a shorted capacitor of tetragonal (P4mm) PbZr0.5Ti0.5O3 (001) between Ni(001) electrodes, 17 cation planes thick, ending in (Zr,Ti)O2, ordered alloy, fcc Ni strained to fit the film, abrupt single-domain model, at the interface that the polarization points away from by r²SCAN+rVV10 (remark: not checked against measurements) => areal density of contacts from the film's O to the electrode's Ni 12.6 per nm², shortest length of contacts from the film's O to the electrode's Ni 1.91 Å, mean length of contacts from the film's O to the electrode's Ni 1.91 Å, areal density of contacts from the film's Zr to the electrode's Ni 15.7 per nm², shortest length of contacts from the film's Zr to the electrode's Ni 2.60 Å, mean length of contacts from the film's Zr to the electrode's Ni 3.05 Å